DFT results

Crystal & Case & Method & Remark & Mean distance from Si to 3 O neighbours (for the defect's Si) [Å] \\
\hline
α-quartz GeO2 & silicon substitutional on germanium paired with an yttrium substitutional on germanium (Si(Ge)–Y(Ge)), charge state -1, C1 symmetry & PBEsol at r2SCAN's lattice & the structure may be metastable in r2SCAN & 1.632 \\